DFT results

Calculations on the (001) tetragonal Ba1 Ca1 Pt1 surface (P4/nmm) (16.1 Å slab) with r2SCAN+SOC yield a D(E) averaged from about 0.2 eV below to about 0.2 eV above EF of 0.402 states/eV per atom. Calculations on the (100) monoclinic Ir2 La5 Zn5 surface (C2/m) (17.2 Å slab) with r²SCAN yield a D(E) averaged from about 0.2 eV below to about 0.2 eV above EF of 0.834 states/eV per atom.